First-principles data

* α-quartz silicon dioxide, carbon dopant on a silicon site next to a germanium dopant on a silicon site, charge 0, C1 symmetry, local vibrational mode: the highest of 5, in a phonon gap: HSE06 at r2SCAN's lattice (remark: its lab check passed, but had no case like this) harm. freq. 1060 cm-1
* bare Ru(0001) surface, reaction MoCl5 → MoCl4* + Cl* at a full inhibitor layer of butanethiol (bound by BuSH → C4H9S* + ½ H2; 5.7 per nm²), 1.57 nm² cell: r2SCAN+rVV10 (remark: not checked against measurements; the inhibitors move aside, over an unknown barrier) energy change of reaction from isolated reactants to adsorbed products -1.82 eV
* gas-phase reaction SiH2(NEt2)2 + HF → SiH2F(NEt2) + HNEt2: ωB97M-V//PBE0-D3(BJ) (remark: not checked against measurements) ΔH_298K for the reaction -87.8 kJ mol⁻¹, G(products) − G(reactants) at 298 K and 1 bar -100 kJ mol⁻¹, G(products) − G(reactants) at 500 K and 1 bar -109 kJ mol⁻¹, G(products) − G(reactants) at 700 K and 1 bar -118 kJ mol⁻¹
* bare Cu(111) surface, bis(ethylcyclopentadienyl)ruthenium adsorbed on a full inhibitor layer of hexanethiol (bound by HexSH → C6H13S* + ½ H2; 6.1 per nm²), 1.48 nm² cell: r2SCAN+rVV10 (remark: not checked against measurements) energy change on adsorption of the intact molecule (negative if bound) -0.46 eV
* In-Ga-Zn oxide (amorphous, 5:1:6 metal atomic ratio), O atom (of a hydroxyl; neighbours Zn at 2.09 Å (which has 4 O), In at 2.32 Å (6 O), In at 2.39 Å (5 O); H at 0.968 Å; 0.97 Å from the defect) at interstitial H (charge +1; as a hydroxyl; nearest metals Zn at 2.6 Å, In at 2.7 Å, In at 2.7 Å, In at 2.9 Å and Zn at 2.9 Å), 1 eV broadening, energy scale calibrated to ZnO's measured peak: r2SCAN with half a core hole (remark: such values missed their lab check; a learned potential made the glass) oxygen K-edge photoabsorption onset (defined by σ reaching 0.25 Mb) 533.09 eV, absorption-weighted mean photon energy ⟨E⟩ at the O K edge from 528 to 548 eV 539.62 eV, E_peak (O K-edge XAS, peak 1 of 3) 535.2 eV, position of the 2nd of 3 oxygen K-edge absorption peaks 538.4 eV, O K-edge photoabsorption peak location (no. 3 of 3) 540.8 eV
* NV8 (P4_2/mnm): rev-vdW-DF2 (remark: not checked against measurements) Gibbs energy of formation, harmonic approximation, 200 °C, N2 pressure 1 bar, from solid V -0.287 eV per atom, Gibbs energy of formation, harmonic approximation, 300 °C, N2 pressure 1 bar, from solid V -0.271 eV per atom, Gibbs energy of formation, harmonic approximation, 400 °C, N2 pressure 1 bar, from solid V -0.255 eV per atom
* the gas-phase dissociative electron attachment e⁻ + PCl2Br → PCl2⁻ + Br: CCSD(T)//ωB97X-D3(BJ) (remark: not checked against measurements) 0 K thermochemical limit for the reaction 0.92 eV
* diamond cubic silicon (Fd-3m), substitutional iron atom, net spin 3 μB at charge +1 and 4 μB at charge 0: DD-r2SCAN (remark: the spin is unsure; such values missed their lab check) free-to-bound emission linewidth at 0 K (electron capture in charge state +1) 0.09 eV
* one Cl atom replacing one O atom in a-InGaZnO4 cooled at a rate of 3 K ps⁻¹, at an O site originally bonded to Ga at 1.84 Å, In at 2.06 Å, In at 2.12 Å, Fermi level at the conduction band minimum, against ½Cl2 and ½O2: DFT-HSE06 (remark: a learned potential made the glass; not checked against measurements; one site in one model; the ion has left its site, so it's more like an interstitial near a neutral vacancy; includes a lasting rearrangement of the glass) E^f (q = -1) 3.74 eV
* O vacancy with added NH near the interface of amorphous Al2O3 on amorphous InGaZnO4, 2.0 Å into the amorphous Al2O3 from interface 1: DFT-HSE06 (remark: one site in one model; a metastable level; the glass itself may hold the carrier; includes a wider rearrangement of the stack; this method missed its lab check) +2/+1 trap level above the valence band edge of amorphous InGaZnO4 2.50 eV
* CoAl (amorphous), melt-quenched, begun with parallel moments: DFT-PBEsol (remark: a learned potential made the glass) mass density ρ 5.88 g/cm^3, volume change from the Pm-3m crystal with as many atoms (uncertain by 0.5 points or more) 8.2 %
* cubic yttria, native oxygen interstitial, charge +2: DFT-r2SCAN (remark: such values missed their lab check, which had only other elements) initial-state Y 3d core-level binding energy shift relative to the pristine crystal for an atom 2.3 Å from the defect center 0.75 eV, initial-state Y 3d core-level binding energy shift relative to the pristine crystal for an atom 2.5 Å from the defect center 0.81 eV, initial-state Y 3d core-level binding energy shift relative to the pristine crystal for an atom 2.9 Å from the defect center 0.75 eV, initial-state Y 3d core-level binding energy shift relative to the pristine crystal for an atom 3.4 Å from the defect center 0.58 eV, yttrium 3d initial-state core-level shift (CLS) in binding energy with respect to the pristine crystal, for the one atom with the lower value among 2 inequivalent types 3.6 Å from the center of the defect 0.52 eV, Y 3d BE(defective) − BE(pristine), initial state only, single atom, higher-valued of 2 kinds of site at 3.6 Å from the defect centre 0.63 eV